Formula & Space group & System & Method & Result \\
\hline
Pt$_2$Al$_3$ & #164 & palladium atom occupying a platinum lattice site, 1 out of 12 & DFT (PBEsol) & density of states within about 0.4 eV of the Fermi level 0.193 states/eV per atom \\
GeSi$_2$(11$\bar{2}$0) surface & #156 & H-passivated thin film, t = 7.9 Å & HSEsol & theoretical band gap 1.83 eV \\